DFT results

TiRhP [F-43m] by HLE17 → electron effective mass m* 0.62 m0
Nb2MoRu [Fm-3m] by vdW-DF3-opt1 → formation energy from the elements -0.23 eV/atom
RbYO2 [R-3m] by GGA-PBEsol → bulk elastic modulus 87 GPa
Mo2RuNi [Pmm2] by r²SCAN → electron-phonon interaction constant lambda 1.206, electron MFP at room temperature 2.245 nm